Zn0.255Cd0.745S (F-43m, cubic), randomly substituted solid solution | DFT-HSE06 | theoretical band gap in the presence of spin-orbit coupling 2.30 eV | theoretical band-gap bowing 0.58 eV
orthorhombic LaGaO3, La(i) defect | DFT-HSE06 | (0/-) defect level above the top of the valence band 5.06 eV | (0/-) defect level below the bottom of the conduction band 0.36 eV